Calculated properties

Compound  Symmetry  Theory  Remark  Energy relative to the ordered I4/mmm structure [meV per atom]
orthorhombic Nb6MoPd  Cmmm  PET-OMAD-S (machine-learned potential)  -  -36.00
orthorhombic Sc4BiSe3  Cmmm  hybrid DFT (HSE06)  doubtful: it includes the strain energy of another functional's geometry  -25.66